Computed values

formula; case; theory; remark; thermodynamic charge-state transition energy (+2/+1) measured from the valence band top of 4H-SiC [eV]
Si on C's site near the interface of SiO2 on 4H-SiC(1-100); 2.1 Å into the 4H-SiC from interface 2, at a site bonded to 4 Si; TASK; "one site in one model; a metastable level in HSE06; includes a wider rearrangement of the stack; its depth differs with its charge; the same calculation in HSE06 missed its lab check"; 0.27